Task: estimate the r²SCAN+rVV10 result for one Mg atom on free-standing monolayer 1H-MoTe2 with two Te vacancies, one in each face and as close as they can be (where it lands) (remark: this method missed its lab check).
Answer: absolute out-of-plane displacement from the sheet mid-plane 2.15 Å